First-principles data

* SiO2(101) (α-cristobalite, 4.9 single silanols/nm²), reaction O-H* + SiHCl3 → O-SiCl3* + H2 (first ligand exchange), 1.63 nm² supercell: HSE06-D3(BJ)//r2SCAN+rVV10 with a CCSD(T) cluster correction (remark: r2SCAN+rVV10 missed its lab check on barriers) activation barrier (from the adsorbed state) 1.67 eV, transition-state energy (relative to the separated reactants) 1.16 eV, reverse barrier (from the adsorbed products) 2.59 eV, overall barrier (largest rise from any state to a later one, desorption included) 1.67 eV